Calculated properties

[r2SCAN+rVV10] NiCl2(10-14) with one added NiCl2 unit, reaction Ni(DME)* + 2 Cl* → NiCl2(DME)(g) (DME = 1,2-dimethoxyethane) at the added Ni atom (originally bonded to 4 Cl), 1.44 nm² cell (remark: not checked against measurements): etch product desorption energy = 1.74 eV
[DFT (r2SCAN)] amorphous oxide of Ga and Zn in the atomic ratio 2:1, Ga atom (bonded to 4 O; 3.95 Å from the defect) at interstitial H (charge -1; as a hydroxyl; nearest metals Ga at 2.5 Å, Zn at 2.5 Å, Ga at 2.5 Å, Ga at 2.7 Å and Ga at 2.8 Å) (remark: not checked against measurements; a learned potential made the glass; metals trap two of the electrons; without the cell's charged background, about 0.2 eV higher per unit of positive charge; with the core hole its sign may differ): initial-state gallium 1s core-electron binding energy minus its mean value in the film without defects = 0.18 eV, change in the atom's initial-state Ga 1s binding energy on introducing the defect = -0.07 eV
[harmonic transition-state theory on r2SCAN+rVV10//rev-vdW-DF2] reaction Si3H8* → SiH3SiHSiH3* + H* on Si-terminated MnP-type RhSi(011) (axes b < a < c) precovered with 4.4 PF3 per nm², 1.58 nm² cell (remark: the same calculation in rev-vdW-DF2 missed its lab check on clean surfaces' barriers; it may split as it lands): log10(k_f/s⁻¹) at 200 °C = 7.7, log10(k_f/s⁻¹) at 300 °C = 8.2, log10(k_f/s⁻¹) at 400 °C = 8.5
[r2SCAN+rVV10] wurtzite AlN with Mg on 12.5% of the cation sites and Zr on 12.5% of the cation sites, with the dopants filling adjacent basal planes in turn, stress-free, Al36Mg6Zr6N48 cell, uniform polarization reversal through the layered hexagonal structure (remark: this method missed its lab check; real films switch at far lower fields): homogeneous-switching coercive field from the path's steepest slope, forward = 25.9 MV/cm, backward intrinsic coercive field (maximum-slope estimate from the switching path) = 25.9 MV/cm